Simulation summary

## Nb12MoAl3 [#47]
optB86b-vdW results
DOS within ~0.4 eV of E_F: 1.008 states/eV per atom

## inverse spinel LiAl5O8, neutral missing oxygen atom (VO) (next to 3 Al and 1 Li), 56-site supercell, all Δμ = 0 relative to the elemental phases
GGA-PBEsol results
E_f: 6.7 eV

## Fe2Te3Se [#6], neutral missing selenium atom (VSe), 24-site supercell, all Δμ = 0 relative to the elemental phases
DFT-LDA results
remark: doubtful: it includes the strain energy of another functional's geometry
E_f: 3.6 eV

## CsKNH5 [Cm]
DFT-LDA results
formation energy per atom: -0.4 eV/atom

## La2ScAlO6 [#148]
GGA-PBEsol results
remark: doubtful: the cell and its end members may not have kept one structure
enthalpy of mixing ΔH_mix from the R-3c end members LaAlO3 and LaScO3: 7.573 meV atom⁻¹

## TaMnCo2 [Fm-3m], (110) surface, 8.3 Å film
vdW-DF-C09 results
magnetic moment per atom: 1.2 Bohr magnetons per atom

## fluorite-type PtSn2 [Fm-3m], Au substituting for Pt, 1 in 8
HSE06 hybrid DFT results
DOS within ~0.4 eV of E_F: 0.309 states/eV per atom

## MgAl2Se4 [#111], substitutional phosphorus on the selenium site (PSe), 1 of 16 replaced
v2-sregTM results
total magnetic moment per cell: 0.995 Bohr magnetons
maximum local spin moment: 0.339 Bohr magnetons

## MnNi2Al3, (110)-oriented film, ~8 Å thick, outermost Al replaced by Zn
DFT-LDA results
WF: 4.9 eV

## TiRu3O8 [P2/m], neutral Ti-on-Ru antisite (site 2 of 2), 48-atom cell
mBEEF results
DOS within ~0.4 eV of E_F: 0.573 states/eV per atom

## Sr2Cu [#62]
HISS results
theoretical band gap E_g: 0.0 eV

## (100)-oriented SrCuIn3 surface [#107], 4.5 Å thick
HSE06 hybrid DFT results
remark: doubtful: it includes the strain energy of another functional's geometry
surface formation energy: 0.8 J/m^2